First-principles data

WMoSi2C4 (P3m1), (11-20) surface, 6.2 Å film; PBEsol; density of states within about 0.2 eV of the Fermi level 0.327 states/eV per atom
VIrCuGa (F-43m); optB88-vdW; density of states within about 0.2 eV of the Fermi level 0.293 states/eV per atom; mean Fermi velocity 1.597 10⁵ m/s
YMn4Si2(100) (Cmmm), film 9.6 angstroms in thickness; r2SCAN-L; density of states within about 0.2 eV of the Fermi level 0.920 states/eV per atom
YNiZnSi2 (I-4m2), (100) surface, 3.9 Å film; PBEsol; density of states within about 0.2 eV of the Fermi level 0.407 states/eV per atom
TiCo(100) (Pnma), film 13.0 angstroms in thickness; r²SCAN; density of states within about 0.2 eV of the Fermi level 0.781 states/eV per atom
CuAsSe(100) (Pnma), film 17.4 angstroms in thickness; optB88-vdW; density of states within about 0.2 eV of the Fermi level 0.082 states/eV per atom
Ti2MoGe2Si4, (001) film, about 13 Å thick (on the ordered crystal's own axes), with Pt for the outermost Si; HSE06; density of states within about 0.2 eV of the Fermi level 0.476 states/eV per atom
LaZn3Al(100) (I4mm), film 8.6 angstroms in thickness; PBEsol; density of states within about 0.2 eV of the Fermi level 0.605 states/eV per atom
YZr5In6(001) (Immm), film 20.0 angstroms in thickness; r²SCAN; density of states within about 0.2 eV of the Fermi level 0.770 states/eV per atom
Hf2CBi (P63/mmc); HSE12s; density of states within about 0.2 eV of the Fermi level 0.373 states/eV per atom
CuInSn(101) (P42/mmc), film 10.9 angstroms in thickness; PBEsol; density of states within about 0.2 eV of the Fermi level 0.376 states/eV per atom
Pd2AgCu3, (101) film, film thickness ~8 Å, {310}-oriented with respect to the parent cubic axes, Au in place of the outermost Cu; HSE06; density of states within about 0.2 eV of the Fermi level 0.194 states/eV per atom
Y3CoAl3Sn2(10-10) (P-62m), film 12.4 angstroms in thickness; HSE06; density of states within about 0.2 eV of the Fermi level 0.416 states/eV per atom
MoPd5, (10-10) film, ~8 Å thick ({11-20} of the parent hexagonal lattice); WC; density of states within about 0.2 eV of the Fermi level 1.010 states/eV per atom
InSn3Bi (P21/m), (100) surface, 7.7 Å film; LDA (remark: doubtful); density of states within about 0.2 eV of the Fermi level 0.499 states/eV per atom
RhPt3(10-10) (R-3m), film 7.9 angstroms in thickness; PBEsol; density of states within about 0.2 eV of the Fermi level 1.720 states/eV per atom
Ti3W2Zn, (110) film, ~9 Å thick, outermost Ti replaced by Zr; r²SCAN; density of states within about 0.2 eV of the Fermi level 1.018 states/eV per atom
YNiGeSi (Cmcm); r²SCAN; density of states within about 0.2 eV of the Fermi level 0.338 states/eV per atom
MgPtIn, (110) film, about 11 Å thick, with Pb for the outermost In; HISS+SOC; density of states within about 0.2 eV of the Fermi level 0.390 states/eV per atom
Ag2Sn (I4/mmm), (100) surface, 3.6 Å film; HISS+SOC (remark: doubtful); density of states within about 0.2 eV of the Fermi level 0.488 states/eV per atom
UV2O6(11-20) (P-31m), film 7.4 angstroms in thickness; PBEsol (remark: doubtful); density of states within about 0.2 eV of the Fermi level 0.829 states/eV per atom; spin polarisation near the Fermi level 98.73 %
LaCu2F6 (C2/m); HISS; density of states within about 0.2 eV of the Fermi level 0.197 states/eV per atom; spin polarisation near the Fermi level -100 %; largest spin moment on one atom 0.447 μB
Ta3Mo2Rh(010) (Cmmm), film 13.4 angstroms in thickness; PBEsol; density of states within about 0.2 eV of the Fermi level 0.850 states/eV per atom
ScInO(10-11) (R-3m), film 8.9 angstroms in thickness; PBEsol; density of states within about 0.2 eV of the Fermi level 0.375 states/eV per atom
U2Ni2In (P4/mbm), (100) surface, 11.2 Å film; PBEsol+SOC (remark: doubtful); density of states within about 0.2 eV of the Fermi level 2.376 states/eV per atom; largest spin moment on one atom 2.149 μB; largest orbital moment on one atom, in size 2.362 μB
Pt5Al (C2/m), (100) surface, 17.2 Å film; r2SCAN+SOC; density of states within about 0.2 eV of the Fermi level 0.734 states/eV per atom
Ir2PdGa3 (P4/mmm); v2-sregTM; density of states within about 0.2 eV of the Fermi level 0.238 states/eV per atom
Pt2PdNi6 (P42/mnm), (100) surface, 15.3 Å film; r²SCAN; density of states within about 0.2 eV of the Fermi level 0.966 states/eV per atom; spin polarisation near the Fermi level -70.14 %; largest spin moment on one atom 1.101 μB
Au4In (I4/m), (100) surface, 9.9 Å film; TM; density of states within about 0.2 eV of the Fermi level 0.302 states/eV per atom
LaRhGa(100) (P4/nmm), film 10.7 angstroms in thickness; HSE12s; density of states within about 0.2 eV of the Fermi level 0.698 states/eV per atom
Ru3Ir (P63/mmc), (10-10) surface, 9.3 Å film; r²SCAN (remark: doubtful); density of states within about 0.2 eV of the Fermi level 1.294 states/eV per atom
Ti3MoC4(11-20) (R-3m), film 6.1 angstroms in thickness; PBEsol; density of states within about 0.2 eV of the Fermi level 0.441 states/eV per atom